Simulation summary

Task: estimate the r2SCAN + one-dimensional multiphonon theory with HSE06 coupling result for Be on Hf's site in monoclinic HfO2 [P21/c] (net spin 0 μB at charge 0 and 1 μB at charge -1, in a metastable form at charge -1) (remark: it has rearranged away from the named sites; the same atoms are lower as another defect; one charge is never the lowest (negative U); the carrier changes its orbital on the way; one vibration describes it poorly; the host also self-traps holes; from an extrapolated curve; other routes probably dominate; such values missed their lab check badly, and real capture can be far faster).
Answer: direct non-radiative multiphonon capture cross-section for holes at room temperature, defect initially in charge state -1 3e-24 cm²